Computed values

SevenNet-l3i5 (machine-learned potential) predicts that RhCo3Ag3Cu (P-4m2) (-2.25% biaxial strain in the (110) plane) has a volume of 13.9 Å³/atom.

r2SCAN+rVV10 predicts that Rh$_{5}$CrV$_{2}$ (Cm) (remark: doubtful) has a volume of 13.4 Å³/atom.

rev-vdW-DF2 gives TaV3O8 (R-3) a formation energy of -2.52 eV/atom.

DFT (r2SCAN) gives FeRh2Te4 (P-1) a net magnetic moment of 0.00 μB/atom.

PET-OMat-S (machine-learned potential) predicts that Y3TiCo8 (R3m) has a lowest optical phonon at the zone centre (negative if imaginary) of 66.62 cm⁻¹.

r2SCAN-L gives H$_{2}$CdF$_{4}$ (C2/m) a calculated band gap of 4.53 eV.

optB86b-vdW predicts that GaIn$_{2}$Zr$_{3}$ (P4/mmm) (-2.25% strain along the [100] axis, no transverse cell relaxation) has a calculated band gap of 0.00 eV.

hybrid DFT (HSE06) gives Zn$_{2}$Cd$_{5}$Se$_{2}$Te$_{5}$ (R3m) (remark: doubtful: it includes the strain energy of another functional's geometry) a formation energy of -0.61 eV/atom.